{"formula": "Pd5Mg2Sb", "sg": "Pbam, orthorhombic", "xc": "anisotropic Eliashberg theory in r2SCAN", "anisotropic Eliashberg Tc (r2SCAN) [K]": 0.0}